First-principles data

| compound | symmetry | case | experiment | functional | remark | calculated energy gap [eV] |
|---|---|---|---|---|---|---|
| BaCu$_2$Sb$_2$ | #129 | - | - | HISS | - | 0.00 |
| CuVO$_3$ | #63 | - | - | HSE06 hybrid DFT | doubtful | 1.33 |
| Co2GaGe | Fm-3m | - | - | rev-vdW-DF2 | - | 0.00 |
| Ga$_7$As$_6$N | #119 | - | - | HSE06 hybrid DFT | - | 0.92 |
| Pt$_3$Se$_4$Te$_2$ | #164 | - | - | DFT-LDA | doubtful: it relaxed to a cell whose proportions differ from the given one's by over 8% | 0.00 |
| Al$_2$Pt | #140 | at the lattice parameters of Al$_2$Cu | unstrained Al2Pt (Fm-3m): band gap 0 eV (a metal, no gap) | HSE06 hybrid DFT | - | 0.00 |
| Zn6S3Se2Te | P3m1 | - | - | TASK | - | 1.72 |
| WPtCu | #129 | (110) plane strained biaxially by -2% | - | HISS+SOC | - | 0.00 |
| WIr2 | Cmcm | on the lattice of WNi2 | - | HISS | - | 0.00 |
| LiNiP | P4/nmm | on the lattice of RhNiP | - | HSE06 hybrid DFT | - | 0.00 |
| Hf$_2$SnSe$_6$ | #164 | (0001) plane strained biaxially by +1% | - | rSCAN | - | 0.82 |
| ordered Cs$_{0.25}$Rb$_{0.75}$HSe | #1 | -1% strain applied along the [100] axis | - | DD-RSH-CAM | - | 5.21 |
| SrWS$_4$ | #88 | at the lattice parameters of CaWS$_4$ | - | PBE0+SOC | - | 2.64 |
| ferroelectric orthorhombic HfO$_2$ | - | (001) plane strained biaxially by -1% | unstrained HfO2 (monoclinic, P21/c): band gap 5.8 eV | HSE06 hybrid DFT | - | 6.03 |
| SrAg$_2$S$_2$ | #141 | +2% strain applied along the [110] axis | - | M08-SO | - | 4.77 |
| Rh$_6$CuNiAl$_4$ | #139 | (100) plane strained biaxially by -0.75% | - | r2SCAN meta-GGA | - | 0.00 |